Simulation summary

rocksalt PbTe was studied in DFT-LDA, where its calculated band gap equals 0.6 eV. Experiment gives PbTe (Fm-3m) a band gap of 0.3 eV (approximate).

The (110) surface of ZrPtSi [F-43m] (6.4 Å film) was studied in rev-vdW-DF2 (remark: doubtful: it includes the strain energy of another functional's geometry), where its surface energy equals 2.2 J/m².

A nanosheet of As₂Se₃ [C2/m] (1-layer) was studied in PBE+D3(BJ), where its electron affinity equals 4.4 eV.

Within DFT (PBE), a (112̄0) slab of GeSi₅ [P3m1] (3.9 Å thick hydrogen-passivated film) is found to have an electron affinity of 3.0 eV.

Within DFT (PBEsol), a neutral vacancy on the S sublattice in zincblende ZnS (32 atoms per supercell) is found to have a calculated widest gap near the Fermi level of 2.270 eV and a calculated gap between filled and empty levels of 2.270 eV. When undoped ZnS (zincblende, F-43m) is measured, the band gap is 3.7 eV (300 K).

A nanosheet of Sn₃HfSe₂S₆ was studied in DFT (PBE), where its ionization energy equals 6.6 eV.

Within PBE+D3, a Cl atom occupying a Te lattice site (site 2 of 6) in BiSb₂Te₃ [P3m1] (1 in every 18 substituted) (remark: doubtful: it includes the strain energy of another functional's geometry) is found to have a substitution energy of -0.5 eV.

Within SCAN, Cs₂FI [P4/mbm] is found to have a hole mass (harmonic mean over directions) of 0.901 m_e.

A nanosheet of GaInSe₂ [Cm] (N = 2 layers) was studied in r2SCAN+rVV10 (remark: doubtful), where its electron affinity equals 3.8 eV.

CaMg₂Cl₆ [C2/m] was studied in r2SCAN+D3(BJ), where its lattice constant a equals 19.18 Å, its lattice constant b equals 3.753 Å, its lattice constant c equals 6.174 Å, its density equals 2.347 g/cm³, its mean distance to the nearest neighbour equals 2.514 Å and its β of the conventional cell equals 106.4 °.

Within DFT (PBEsol), the (010) surface of PbZnO2 [P21/m] (9.2 Å film) (remark: doubtful: the cells may differ in a second way, such as a distortion that only some of them made, so their differences needn't come from the stated change) is found to have a surface energy of 0.4 J/m².

Within DFT (PBEsol), a (101̄0) slab of Hf₅Sc [P6̄2m] (t_film = 19.1 Å) is found to have a calculated band gap of 0.0 eV.